reaction BCl(OH$_2$)(g) + e⁻ → B(OH$_2$)(g) + Cl⁻(g) / ωB97M-V//ωB97X-D3(BJ) (remark: not checked against measurements) / thermochemical threshold at 0 K: 1.63 eV
gas-phase dissociative ionization e⁻ + AlH2(NEtMe2) → AlH2⁺ + NEtMe2 + 2 e⁻ / ωB97M-V//ωB97X-D3(BJ) (remark: not checked against measurements) / thermochemical threshold at 0 K: 8.09 eV
gas-phase dissociative ionization e⁻ + InMe(OEt) → In(OEt) + CH3⁺ + 2 e⁻ / CCSD(T)//ωB97X-D3(BJ) (remark: not checked against measurements) / thermochemical threshold at 0 K: 10.40 eV
gas-phase dissociative electron attachment e⁻ + tBu-dad → (CH3)3CNCHCHN + tBu⁻, parent molecule: 1,4-di-tert-butyl-1,4-diazabutadiene / ωB97M-V//ωB97X-D3(BJ) (remark: not checked against measurements) / thermochemical threshold at 0 K: 3.31 eV
the gas-phase dissociative ionization e⁻ + B(GeH3)Cl2 → B(GeH3)Cl⁺ + Cl + 2 e⁻ / PBE0-D3(BJ)//ωB97X-D3(BJ) (remark: not checked against measurements) / thermochemical threshold at 0 K: 11.97 eV
gas-phase dissociative ionization e⁻ + AlMe(SiMe3) → Al(SiMe3)⁺ + CH3 + 2 e⁻ / PBE0-D3(BJ)//ωB97X-D3(BJ) (remark: not checked against measurements) / thermochemical threshold at 0 K: 8.71 eV
the gas-phase dissociative electron attachment e⁻ + MgH(NEtMe) → Mg(NEtMe)⁻ + H / PBE0-D3(BJ)//ωB97X-D3(BJ) (remark: not checked against measurements) / thermochemical threshold at 0 K: 1.73 eV
Br⁻/AlBr$_3$(thf) DEA channel (gas phase, AlBr$_2$(thf) as the neutral fragment), thf: tetrahydrofuran / B2GP-PLYP-D3(BJ)//ωB97X-D3(BJ) (remark: not checked against measurements) / thermochemical threshold at 0 K: 1.35 eV
gas-phase dissociative electron attachment e⁻ + Zn(OSiMe3)2 → Zn(OSiMe3)⁻ + OSiMe3 / r2SCAN-D4//ωB97X-D3(BJ) (remark: not checked against measurements) / thermochemical threshold at 0 K: 2.38 eV
gas-phase dissociative electron attachment e⁻ + SiCl(NHMe) → Si(NHMe) + Cl⁻ / B2GP-PLYP-D3(BJ)//ωB97X-D3(BJ) (remark: not checked against measurements) / thermochemical threshold at 0 K: 0.95 eV
gas-phase dissociative ionization e⁻ + TiCpH3 → TiH3⁺ (rearranged) + Cp + 2 e⁻ / B2GP-PLYP-D3(BJ)//ωB97X-D3(BJ) (remark: not checked against measurements) / thermochemical threshold at 0 K: 11.17 eV
ionizing collision of an electron with a free RhF$_2$Cl molecule producing RhF$_2$ + Cl⁺ + 2e / CCSD(T)//ωB97X-D3(BJ) (remark: not checked against measurements) / thermochemical threshold at 0 K: 14.88 eV
gas-phase dissociative electron attachment e⁻ + W(OMe) → W + OCH3⁻ / CCSD(T)//ωB97X-D3(BJ) (remark: not checked against measurements; includes a large, rough spin-orbit shift; a ground state's spin is unsure) / thermochemical threshold at 0 K: 2.51 eV
the gas-phase ion-pair formation e⁻ + B(SiMe3)Cl2 → B(SiMe3)Cl⁺ + Cl⁻ + e⁻ / CCSD(T)//ωB97X-D3(BJ) (remark: not checked against measurements) / thermochemical threshold at 0 K: 7.83 eV
the gas-phase dissociative ionization e⁻ + TeO(OH) → TeO + OH⁺ + 2 e⁻ / CCSD(T)//ωB97X-D3(BJ) (remark: not checked against measurements) / thermochemical threshold at 0 K: 15.70 eV
gas-phase dissociative ionization e⁻ + Ir(iPr-amd)(CO) → Ir(iPr-amd)⁺ + CO + 2 e⁻, iPr-amd: N,N'-diisopropylacetamidinato / r2SCAN-D4//ωB97X-D3(BJ) (remark: not checked against measurements) / thermochemical threshold at 0 K: 9.26 eV
the gas-phase ion-pair formation e⁻ + AsPhCl2 → AsCl2⁻ + Ph⁺ + e⁻ / B2GP-PLYP-D3(BJ)//ωB97X-D3(BJ) (remark: not checked against measurements; a ground state's spin is unsure) / thermochemical threshold at 0 K: 9.63 eV
ionizing collision of an electron with a free SnCl$_3$(NSi$_2$H$_6$) molecule producing SnCl$_2$(NSi$_2$H$_6$) + Cl⁺ + 2e / B2GP-PLYP-D3(BJ)//ωB97X-D3(BJ) (remark: not checked against measurements) / thermochemical threshold at 0 K: 16.48 eV
InFI⁺ formation from gas-phase InFI$_2$ (e⁻ + InFI$_2$ → InFI⁺ + I + 2e⁻) / ωB97M-V//ωB97X-D3(BJ) (remark: not checked against measurements) / thermochemical threshold at 0 K: 10.52 eV
gas-phase dissociative ionization e⁻ + Zn(SiMe3)2 → Zn(SiMe3) + SiMe3⁺ + 2 e⁻ / ωB97M-V//ωB97X-D3(BJ) (remark: not checked against measurements) / thermochemical threshold at 0 K: 8.82 eV
ionizing collision of an electron with a free AsO$_2$H molecule producing As(O)H + O⁺ + 2e / PBE0-D3(BJ)//ωB97X-D3(BJ) (remark: not checked against measurements) / thermochemical threshold at 0 K: 17.37 eV
the gas-phase dissociative electron attachment e⁻ + AlCl2(OSiH3) → AlCl(OSiH3)⁻ + Cl / CCSD(T)//ωB97X-D3(BJ) (remark: not checked against measurements) / thermochemical threshold at 0 K: 2.86 eV
reaction SiBr$_2$I$_2$(g) + e⁻ → SiBr$_2$I(g) + I⁻(g) / r2SCAN-D4//ωB97X-D3(BJ) (remark: not checked against measurements) / thermochemical threshold at 0 K: -0.24 eV
the gas-phase ion-pair formation e⁻ + BFCl2 → BCl2⁺ + F⁻ + e⁻ / r2SCAN-D4//ωB97X-D3(BJ) (remark: not checked against measurements) / thermochemical threshold at 0 K: 11.11 eV